{"compound": "Ba₅P₄", "space_group": "Pnma", "method": "r²SCAN+rVV10", "frequency of the lowest Γ-point optical mode [cm⁻¹]": 10, "max. Gamma-point phonon frequency (incl. LO/TO splitting) [cm⁻¹]": 368}
{"compound": "CaMoO₃", "space_group": "Pnma", "method": "r²SCAN+U", "frequency of the lowest Γ-point optical mode [cm⁻¹]": 111}
{"compound": "La2S3", "space_group": "Pnma", "method": "r²SCAN+rVV10", "frequency of the lowest Γ-point optical mode [cm⁻¹]": 50, "max. Gamma-point phonon frequency (incl. LO/TO splitting) [cm⁻¹]": 318}
{"compound": "alpha-SnSe", "space_group": "Pnma", "method": "r²SCAN+rVV10", "frequency of the lowest Γ-point optical mode [cm⁻¹]": 35, "max. Gamma-point phonon frequency (incl. LO/TO splitting) [cm⁻¹]": 193}